[optPBE-vdW] Ba6Pt2PdAu in R3, no. 146, Ni-on-Pt substitution (site 1 of 2), substitution level 1/6 (remark: doubtful: it includes the strain energy of another functional's geometry): substitution energy = 2.0 eV
[BEEF-vdW] CoO2, Ru-on-Co substitution in a sheet, substitution level 1/12 (remark: doubtful: it includes the strain energy of another functional's geometry): substitution energy = -0.2 eV
[SevenNet-0+D3(BJ) (machine-learned potential)] Zn3In2Ge3N8 in Pm, no. 6, C-on-N substitution (site 2 of 8), substitution level 1/16: substitution energy = 1.9 eV
[optPBE-vdW] ZrFeZn4 in F-43m, no. 216, Ru-on-Fe substitution, substitution level 1/4: substitution energy = -1.3 eV
[HSE06 hybrid DFT] CaIn2As2O7 in R32, no. 155, Bi-on-As substitution, substitution level 1/6 (remark: doubtful: it includes the strain energy of another functional's geometry): substitution energy = 0.7 eV
[DFT (PBEsol)] MgY4Ga3 in P4/mmm, no. 123, Zn-on-Mg substitution, substitution level 1/4: substitution energy = -0.7 eV
[DFT (PBEsol)] Ca2PtAu in Amm2, no. 38, Pd-on-Pt substitution, substitution level 1/6: substitution energy = 0.3 eV
[PET-OMat-S (machine-learned potential)] HgGeF6 in R-3, no. 148, In-on-Hg substitution, substitution level 1/4: substitution energy = -2.9 eV
[r2SCAN meta-GGA] palmierite-type Ba3Nb2O8 in R-3m, no. 166, Ca-on-Ba substitution (6-fold site), substitution level 1/12: substitution energy = 0.5 eV
[MS-PBEl] RbYIn2Cl6 in R3, no. 146, Br-on-Cl substitution (site 2 of 2), substitution level 1/24 (remark: doubtful: it includes the strain energy of another functional's geometry): substitution energy = 0.4 eV
[rVV10] SnSb2Te4 in R-3m, no. 166, Li-on-Sn substitution, substitution level 1/4: substitution energy = -0.8 eV
[HSE06 hybrid DFT] Ba5Ga5Si in P-6m2, no. 187, Ge-on-Si substitution, substitution level 1/4: substitution energy = -0.6 eV
[MACE-MPA-0 (machine-learned potential)] braggite PdPt3S4, P-on-S substitution, substitution level 1/16: substitution energy = 0.1 eV
[r2SCAN+rVV10] HfCoAl in P31m, no. 157, Ru-on-Co substitution (9-fold site), substitution level 1/9: substitution energy = -0.4 eV
[r2SCAN meta-GGA] Pt8In2P in Cmmm, Pb substituting for In, 1 in 6: substitution energy = 1.3 eV
[SevenNet-0 (machine-learned potential)] Cd2Zn2S3Te in P3m1, no. 156, Bi-on-Te substitution (next to 1 Cd and 3 Zn), substitution level 1/6: substitution energy = 1.3 eV
[PET-OMat-S (machine-learned potential)] Mg3Zn4S2Se5 in R3m, no. 160, Sb-on-S substitution (next to 4 Zn), substitution level 1/6: substitution energy = 2.3 eV
[HSE06 hybrid DFT] wadsleyite (Mg2SiO4), As-on-Si substitution, substitution level 1/4 (remark: doubtful: two programs disagree under PBEsol): substitution energy = 6.5 eV
[r2SCAN meta-GGA] ScZrIn in P63/mmc, Zn substituting for In, 1 in 12: substitution energy = 0.7 eV
[r2SCAN meta-GGA] Zr2Pd9Zn in P4/mmm, Ag substituting for Pd (site 4 of 4), 1 in 36: substitution energy = 0.4 eV
[vdW-DF2] Ag2HgI4 in P-42m, no. 111, Au-on-Hg substitution, substitution level 1/4 (remark: doubtful: it includes the strain energy of another functional's geometry): substitution energy = 0.7 eV
[PET-OMat-S (machine-learned potential)] AuAg5In2 in Pbam, no. 55, Li-on-Ag substitution (site 3 of 3), substitution level 1/20: substitution energy = -0.8 eV
[HSE06 hybrid DFT] La5Ir2Sn in Fmmm, no. 69, Al-on-Sn substitution, substitution level 1/4: substitution energy = 1.4 eV
[MACE-MPA-0 (machine-learned potential)] Mn5Si3-type Zr5Si3 in P6_3/mcm, no. 193, Au-on-Zr substitution (8-fold site), substitution level 1/20: substitution energy = 1.4 eV
[vdW-DF3-opt1] MgSnO2 in Pmm2, no. 25, Ge-on-Sn substitution (site 1 of 2), substitution level 1/6 (remark: doubtful: it includes the strain energy of another functional's geometry): substitution energy = 0.6 eV
[DFT (PBEsol)] In4HgSeTe2 in P2/m, no. 10, Ga-on-Hg substitution, substitution level 1/4: substitution energy = 0.2 eV
[DFT (PBEsol)] H4MnAs3NS6 in R3, no. 146, C-on-N substitution, substitution level 1/4: substitution energy = 1.9 eV
[HSE06 hybrid DFT] PuOsB4 in Cmmm, no. 65, Cu-on-Os substitution, substitution level 1/4 (remark: not the ground state; doubtful: it includes the strain energy of another functional's geometry): substitution energy = 1.4 eV
[r2SCAN meta-GGA] ScCu9Ga2 in C2/m, Zn substituting for Ga, 1 in 6: substitution energy = 0.1 eV
[r2SCAN meta-GGA] Sr2MgAu4Ge3 in P-4m2, no. 115, Ni-on-Au substitution (site 1 of 3), substitution level 1/16: substitution energy = 0.2 eV
[SevenNet-0 (machine-learned potential)] SrCuAs in I41md, Lu substituting for Sr, 1 in 10: substitution energy = 0.0 eV
[MACE-MPA-0 (machine-learned potential)] GeBiTe3 in P-1, no. 2, Ga-on-Ge substitution, substitution level 1/6: substitution energy = -0.3 eV